beta-MoGe$_2$ (I4/mmm), Mo-site Au, 1 out of 16 by HSE03 => near-Fermi-level density of states (DOS, window half-width ≈ 0.4 eV) 0.170 states/eV per atom